Calculations on Cl_O-Ta_Zr in monoclinic zirconium dioxide (charge -1, spin 1/2, on the O site with 3 Zr at a mean 2.09 Å, about C1 symmetry, nucleus: Zr with 6 O at 2.03 to 2.26 Å and 1 Cl at 2.60 Å, 3.64 Å from the atom with the most spin) with DD-PBE0 on HSE06 geometries (remark: hardly checked against measurements for such a metal; this charge is never the stable one; the isotropic part is numerically unsure by about 3 MHz; the isotropic part lacks core polarization) yield a ⁹¹Zr Fermi contact term A_iso of -14.0 MHz.